DFT results

When a sheet of W2MoTeS2Se3 is calculated with SevenNet-0 (machine-learned potential), the mixing energy relative to isostructural W2MoS3Se3 and W2MoTe3Se3 sheets is 1.464 meV per atom.

We ran rev-vdW-DF2 on the AlCuTi2 (110) surface in Pmmm (4.6 Å slab) and found that its surface energy is 1.88 J/m^2.

When an isolated sheet of ordered Sn0.5Ge0.5Se0.5Te0.5 in Pmc21 (layer number N = 1) is calculated with rev-vdW-DF2, the enthalpy of formation is -0.08 eV/atom.

When the magnesium silicon nitride (11-20) surface in R-3m (7.1 Å slab) is calculated with r2SCAN+rVV10, the CBM depth below vacuum is 2.59 eV.

We ran r2SCAN+D3(BJ) on Bi3SbSe3Te3 in Cm and found that its average interlayer distance d is 10.10 Å.

When the ordered Sc0.5In0.5N (010) surface in C2/m (6.5 Å slab) is calculated with LDA, the ionization energy is 4.72 eV.

When the Al4YN5 (100) surface in C2/m (13.0 Å slab) is calculated with PBEsol, the avg. NN distance r_NN is 1.969 Å, the height difference between the highest and lowest nuclei in the film is 12.55 Å and the shortest interatomic distance d_min is 1.846 Å.

When a neutral C monovacancy in Al2CTe in R3m (supercell size: 28 atoms, reference: pure elements) is calculated with MS2 (remark: doubtful: it includes the strain energy of another functional's geometry), the formation energy E_f is 0.89 eV.

We ran rev-vdW-DF2 on a sheet of WMoO6 in Pm (2 layers) (remark: doubtful) and found that its ionization energy is 7.87 eV.

When CdAgAsS3 in Cc is calculated with r²SCAN, the enthalpy of formation is -0.38 eV/atom.

We ran PBEsol on a neutral Ti vacancy (site 3 of 4) in HfTi7N4 in Amm2 (24-atom cell, from the pure elements) and found that its formation energy E_f is 4.17 eV.

When Hf substituting for Zr in ZrS in Pmmn (under +1% of biaxial strain in the (100) plane, 25% Hf) is calculated with GFN1-xTB (tight binding) (remark: doubtful: it relaxed to a cell whose proportions differ from the given one's by over 8%), the mean density of states in a window of roughly ±0.4 eV centred on E_F is 3.031 states/eV per atom.

We ran rev-vdW-DF2 on Sb at the Sn position in SnTiS2Se2 in P2/m (substituted fraction x = 1/4) and found that its energy of substitution is 0.31 eV.

When the FeMnP2 (010) surface in Pmn21 (10.4 Å slab) is calculated with PBEsol, the avg. NN distance r_NN is 2.232 Å, the height difference between the highest and lowest nuclei in the film is 9.570 Å and the shortest interatomic distance d_min is 2.223 Å.

When the (001) surface of LaNbO4 in I41/a (5.7 Å film) is calculated with PBE0@PBE, the ionization energy is 8.33 eV.

We ran MACE-MPA-0 (machine-learned potential) on Sn at the Bi position (site 2 of 3) in a sheet of Bi3SbTe6 (substituted fraction x = 1/6) and found that its energy of substitution is 0.06 eV.